DFT (r2SCAN) predicts that YPdSi2 [Cmcm] has an orbital-resolved DOS at EF for Y 4d (eV⁻¹ per Y atom) of 0.51, an orbital-resolved DOS at EF for Pd 4d (eV⁻¹ per Pd atom) of 0.15 and an orbital-resolved DOS at EF for Si 3p (eV⁻¹ per Si atom) of 0.21. DFT (r2SCAN) gives La3Au3Ga [C2/m] an orbital-resolved DOS at EF for La 5d (eV⁻¹ per La atom) of 1.17, an orbital-resolved DOS at EF for La 4f (eV⁻¹ per La atom) of 0.13, an orbital-resolved DOS at EF for Au 5d (eV⁻¹ per Au atom) of 0.085, an orbital-resolved DOS at EF for Ga 4s (eV⁻¹ per Ga atom) of 0.038 and an orbital-resolved DOS at EF for Ga 4p (eV⁻¹ per Ga atom) of 1.10. DFT (r2SCAN) gives V2FeRh5 [Pbam] an orbital-resolved DOS at EF for V 3d (eV⁻¹ per V atom) of 0.62, an orbital-resolved DOS at EF for Fe 3d (eV⁻¹ per Fe atom) of 0.57 and an orbital-resolved DOS at EF for Rh 4d (eV⁻¹ per Rh atom) of 0.48. DFT (r2SCAN) predicts that Cr5Mn6Al [Cmmm] has an orbital-resolved DOS at EF for Cr 3d (eV⁻¹ per Cr atom) of 0.83, an orbital-resolved DOS at EF for Mn 3d (eV⁻¹ per Mn atom) of 0.25 and an orbital-resolved DOS at EF for Al 3p (eV⁻¹ per Al atom) of 0.25. DFT (r2SCAN) gives Heusler Ir2MnAl [Fm-3m] an orbital-resolved DOS at EF for Ir 5d (eV⁻¹ per Ir atom) of 0.57, an orbital-resolved DOS at EF for Mn 3d (eV⁻¹ per Mn atom) of 0.38 and an orbital-resolved DOS at EF for Al 3p (eV⁻¹ per Al atom) of 0.11. DFT (r2SCAN) predicts that MgPt [P4/mmm] has an orbital-resolved DOS at EF for Pt 5d (eV⁻¹ per Pt atom) of 0.22. DFT (r2SCAN) gives Rh2AgB [R-3m] an orbital-resolved DOS at EF for Rh 4d (eV⁻¹ per Rh atom) of 0.77, an orbital-resolved DOS at EF for Ag 4d (eV⁻¹ per Ag atom) of 0.061 and an orbital-resolved DOS at EF for B 2p (eV⁻¹ per B atom) of 0.095. DFT (r2SCAN) gives La5MgGa4 [P4/mmm] an orbital-resolved DOS at EF for La 5d (eV⁻¹ per La atom) of 0.74, an orbital-resolved DOS at EF for La 4f (eV⁻¹ per La atom) of 0.11, an orbital-resolved DOS at EF for Ga 4s (eV⁻¹ per Ga atom) of 0.040 and an orbital-resolved DOS at EF for Ga 4p (eV⁻¹ per Ga atom) of 0.36. r2SCAN+rVV10 predicts that Cs2NaGeSb2 [Ibam] has an orbital-resolved DOS at EF for Ge 4s (eV⁻¹ per Ge atom) of 0.30, an orbital-resolved DOS at EF for Ge 4p (eV⁻¹ per Ge atom) of 0.068, an orbital-resolved DOS at EF for Sb 5s (eV⁻¹ per Sb atom) of 0.004 and an orbital-resolved DOS at EF for Sb 5p (eV⁻¹ per Sb atom) of 0.46. DFT (r2SCAN) gives Mg3Pd4In [I4/mmm] an orbital-resolved DOS at EF for Pd 4d (eV⁻¹ per Pd atom) of 0.23, an orbital-resolved DOS at EF for In 5s (eV⁻¹ per In atom) of 0.094 and an orbital-resolved DOS at EF for In 5p (eV⁻¹ per In atom) of 0.63. r2SCAN+rVV10 predicts that La2Pd2Se [R-3m] has an orbital-resolved DOS at EF for La 5d (eV⁻¹ per La atom) of 0.17, an orbital-resolved DOS at EF for La 4f (eV⁻¹ per La atom) of 0.017, an orbital-resolved DOS at EF for Pd 4d (eV⁻¹ per Pd atom) of 0.041 and an orbital-resolved DOS at EF for Se 4p (eV⁻¹ per Se atom) of 0.031. DFT (r2SCAN) gives Hf2Zr4Ti [C2/m] an orbital-resolved DOS at EF for Hf 5d (eV⁻¹ per Hf atom) of 1.11, an orbital-resolved DOS at EF for Zr 4d (eV⁻¹ per Zr atom) of 1.12 and an orbital-resolved DOS at EF for Ti 3d (eV⁻¹ per Ti atom) of 1.42.